DFT results

harmonic transition-state theory on rev-vdW-DF2 predicts that CH3CH2I(a) → CH2CH2I(a) + H(a) on the Rh(111) surface with a preadsorbed chlorine density of 6.0 atoms/nm² (cell cross-section 1.01 nm^2) (remark: this method missed its lab check on clean surfaces' barriers) has a log10 of the forward rate constant in s⁻¹ (200 °C) of 1.1, a log10 of the forward rate constant in s⁻¹ (300 °C) of 3.0, a log10 of the forward rate constant in s⁻¹ (400 °C) of 4.3 and a log10 of the backward rate constant in s⁻¹ (300 °C, per site at unit coverages) of 8.8.